Simulation summary

gaseous AlH(SH)⁺, singlet, cation of: hydrido(sulfanyl)aluminium; ωB97X-D3(BJ); Hirshfeld charge on the Al atom: 0.93 e; Hirshfeld charge on the lone H on the central Al: -0.04 e; Hirshfeld charge on the sulfanyl ligand: 0.11 e
Si(110) surface covered with adsorbed chlorine, reaction GeH4(g) + Cl* → H* + GeH3Cl(g) (exchange with a surface group; the two bonds swap partners) at a surface Si atom, 1.25 nm² cell; HSE06-D3(BJ)//r2SCAN+rVV10 (remark: not checked against measurements; includes the strain of a crowded layer); adsorption energy before reaction (negative if bound): -0.22 eV; reaction energy (from the separated reactants to the separated products): -0.16 eV; reaction energy (from the separated reactants to the adsorbed products, before desorption): -0.49 eV; desorption energy of the gaseous product: 0.34 eV
gas-phase DEA reaction RuO2I2 + e⁻ → RuOI2 + O⁻; CCSD(T)//ωB97X-D3(BJ) (remark: not checked against measurements; some of this molecule's thresholds have a large triples correction; a ground state's spin is unsure); thermochemical threshold energy at 0 K: 2.87 eV
zinc blende ZnTe, interstitial silicon, with the pure elements as reservoirs; hybrid DFT (HSE06) (remark: a lower state may be missing; the guest may have taken a host atom's site; not checked against measurements); formation energy with Fermi level at valence band top (charge -2): 7.78 eV
non-crystalline InGaZnO4, O atom (bonded to 2 In and 2 Zn; 3.33 Å from the defect) at an O vacancy (charge +2; the missing O was bonded to 1 In, 1 Ga and 1 Zn; nearest metals Zn at 2.0 Å, Ga at 2.3 Å, In at 2.5 Å, Ga at 3.1 Å and Ga at 3.3 Å); DFT (r2SCAN) (remark: such values missed their lab check; a learned potential made the glass; the sign means little, as η is near 1); quadrupole coupling C_Q of ¹⁷O: -1.74 MHz; field-gradient asymmetry η: 0.92
bare amorphous HfO2, reaction Hf(CF3COO)* + CF3COOH(g) → Hf(CF3COO)2* + H* (on O) at a top Hf atom (originally bonded to 5 O), 1.19 nm² cell; ωB97M-V//r2SCAN+rVV10 (remark: not checked against measurements; a state may be metastable; one patch of a glass that a learned potential made); reaction energy of the ligand's uptake: -2.49 eV
α-quartz silica, bismuth substitutional on silicon; DD-RSH-CAM; distance from the Bi atom to its nearest neighbour, O (charge +1): 1.91 Å; displacement of the Bi atom from the lattice site (charge +1): 0.11 Å; distance from the Bi atom to its nearest neighbour, O (charge 0): 2.01 Å; displacement of the Bi atom from the lattice site (charge 0): 0.40 Å; distance from the Bi atom to its nearest neighbour, O (charge -1): 2.07 Å; displacement of the Bi atom from the lattice site (charge -1): 0.78 Å
atomic H adsorbed on bare wurtzite ZnO(10-10), coverage 0.75 per nm²; rev-vdW-DF2//r2SCAN+rVV10 (remark: not checked against measurements; a self-trapped state could be lower; the gap nearly closes, so it's sensitive to the cell and method); adsorption energy (negative if bound): -2.74 eV; adsorption energy (against half a free H2 molecule): -0.31 eV